Calculated properties

Mn (space group Im3̄m) was studied in DFT-PBEsol, where its DOS within ~0.2 eV of EF equals 2.090 states/eV per atom and its average electron speed at the Fermi level equals 3.219 10⁵ m/s. Within DFT-PBEsol, NbMo (space group Cmmm) (-1.5% biaxial strain in the (100) plane) is found to have a DOS within ~0.2 eV of EF of 0.597 states/eV per atom, an average electron speed at the Fermi level of 8.020 10⁵ m/s, an elastic strain energy of 10.88 meV per atom and an average in-plane stress (σxx + σyy)/2 (tensile > 0) of -6.864 GPa. SnGe₆Si (space group R3m) (-1% biaxial strain in the (11-20) plane) was studied in GFN1-xTB (tight binding), where its DOS within ~0.2 eV of EF equals 0.055 states/eV per atom, its elastic strain energy equals 1.788 meV per atom and its average in-plane stress (σxx + σyy)/2 (tensile > 0) equals -1.073 GPa. CoNi3Si4 (space group Pm) was studied in optB88-vdW, where its DOS within ~0.2 eV of EF equals 0.291 states/eV per atom.